{"formula": "SnGeBi2S5", "sg": "R3m", "xc": "r²SCAN+rVV10", "volume [Å³ per atom]": 25.0}
{"formula": "Ti3Te", "sg": "Pm-3n", "xc": "PET-OMAD-S (machine-learned potential)", "remark": "without LO-TO splitting", "top optical phonon [cm⁻¹]": 278}
{"formula": "ZrGe2O6", "sg": "P-31m", "case": "+2.25% shear strain between [11-20] and [0001]", "xc": "HSE06", "calculated band gap [eV]": 5.27}
{"formula": "GaZnMg", "sg": "P63/mmc", "xc": "HSE06", "density of states within about 0.2 eV of the Fermi level [states/eV per atom]": 0.326}
{"formula": "MgCN2", "sg": "R-3m", "case": "+1% uniaxial strain along [0001]", "xc": "r2SCAN", "remark": "doubtful: two programs disagree under PBEsol", "lattice thermal conductivity across the c axis at 300 K [W/(m K)]": 25.05, "mean lattice thermal conductivity at 300 K with a single isotope of each element [W/(m K)]": 28.22}
{"formula": "Al3RuIrMo3", "sg": "P3m1", "xc": "r2SCAN", "density of states within about 0.2 eV of the Fermi level [states/eV per atom]": 0.394}
{"formula": "BiSeBr", "sg": "R3m", "xc": "r²SCAN+D3(BJ)", "volume [Å³ per atom]": 32.0}
{"formula": "CdSe", "sg": "P3221", "xc": "PET-MAD-S 1.6+D3(BJ) (machine-learned potential)", "highest zone-centre vibration of the computed cell [cm⁻¹]": 204.8}
{"formula": "PtNi5", "sg": "P-6m2", "xc": "OFR2", "net moment [μB per atom]": 0.60}
{"formula": "Ba2LaTaSe6", "sg": "R-3", "xc": "r²SCAN+D3(BJ)", "remark": "doubtful", "mean electronic relative permittivity": 8.887, "long-wavelength refractive index (mean over directions)": 2.981}
{"formula": "AuMg2N", "sg": "R-3m", "xc": "PBEsol", "energy of formation [eV per atom]": -0.60}
{"formula": "In2GaNaBr6", "sg": "R-3", "xc": "r2SCAN", "mean electron mass [electron masses]": 0.87}